Computed values

We ran PBEsol on a (100)-oriented surface of GeSi5 (Imm2) (d_slab = 3.9 Å, hydrogen termination) and found that its conduction band minimum below the vacuum level is 3.0 eV. We ran r2SCAN+D3(BJ) on a 2D sheet of GeSe2 (P-3m1) (4L) and found that its conduction band minimum below the vacuum level is 5.8 eV.